We ran r2SCAN on cubic NbNiGa (F-43m) (T/K = 600) and found that its lattice thermal conductivity is 14 W/(m K), its isotopically pure lattice thermal conductivity is 14 W/(m K), its lattice thermal conductivity in 100 nm grains is 9.8 W/(m K), its lattice thermal diffusivity is 5.3 mm²/s, its isochoric heat capacity is 2.61 MJ/(m³ K) and its heat capacity weighted anharmonic linewidth percent of frequency is 1.1.

When electron transport in cubic calcium polonide (Fm-3m) is calculated with HSE06 with spin–orbit coupling, the highest power factor over relaxation time (300 K) is 10 ×10¹⁰ W/(m K² s), the highest power factor over relaxation time (600 K) is 27 ×10¹⁰ W/(m K² s) and the highest power factor over relaxation time (900 K) is 48 ×10¹⁰ W/(m K² s).